Computed values

## NiCu3 (Fm-3m)
PW91 results
N(E) within ~0.4 eV of E_F: 0.494 states/eV per atom

## HfFeSe (F-43m), (110) surface, 6.1 Å film
PBEsol results
remark: doubtful
surface energy σ: 1.59 J m-2

## RbNaClI (P4mm), (110) surface, 12.9 Å film
HSE06@PBE results
computed E_g: 4.76 eV

## AgCoO2 (R-3m), neutral Ag vacancy, 28-atom cell, from the pure elements
PBEsol results
energy of formation: 0.55 eV

## ScAl2In3N6 (C2/m), (010) surface, 9.4 Å film
vdW-DF2 results
work function Φ: 4.94 eV

## ordered TiGe0.5Si1.5 (No. 5)
r²SCAN results
E_f: -0.48 eV atom⁻¹

## NbMoS4 (Pmmn)
PBE+D3(BJ) results
computed E_g: 0.00 eV

## La4BiSb (No. 107)
PET-MAD-S 1.6 (machine-learned potential) results
average volume per atom: 33.5 A^3/atom

## TaWMo2N4 (No. 156), Mo(Ta)⁰, 32-atom host supercell, chemical potentials taken from the elemental phases
PET-OMAD-S (machine-learned potential) results
energy of formation: 1.14 eV

## Fe (No. 225), (001)-oriented surface, d_slab = 5.1 Å
PBE results
remark: doubtful
surface energy σ: 3.48 J m-2
measured: Fe (phase not stated): mean surface energy = 1.95 J/m² (crystal-vapour)

## Ga3PAsSb (Imm2), neutral Sb vacancy, 30-atom cell, from the pure elements
PET-OMat-S+D3(BJ) (machine-learned potential) results
energy of formation: 1.51 eV

## CaPd2As2 (No. 139), (100)-oriented surface, d_slab = 6.4 Å
r²SCAN results
N(E) within ~0.2 eV of E_F: 0.374 states/eV per atom